crystal & symmetry & system & functional & result \\
\hline
GeC3O8 & C2, #5 & +1.5% (001) biaxial strain & GLLB-SC & conduction-band effective mass 0.96 mₑ \\
cubic perovskite PTO & - & starting from the Pm-3m structure & LDA & calculated direct band gap 1.556 eV \\